TaNi5 in F-43m, -2.4% uniaxial strain along [111] by r2SCAN (remark: without LO-TO splitting) → ω_max(Γ) 472 cm⁻¹
IrSbTe in P213 by r2SCAN → bulk modulus B0 134 GPa
Y2TeSeF2 in C2/m by r2SCAN → low-frequency dielectric constant 18.1
RbRhSe2 in R3m by r2SCAN → ΔHf -0.84 eV atom⁻¹
BeHgZn2Te4 in P-4m2 by r2SCAN → ΔHf -0.42 eV atom⁻¹
MgHg4SeTe4 in Imm2 by PET-OMat-S (machine-learned potential) → V/N 35.2 Å³ per atom
Au2In2BiSb in R3m by SevenNet-l3i5 (machine-learned potential) → V/N 26.7 Å³ per atom
3R-copper indium oxide, +3.6% shear strain between [0001] and [1-100] by r2SCAN → lowest zone-centre optic mode frequency (negative when imaginary) 126.4 cm⁻¹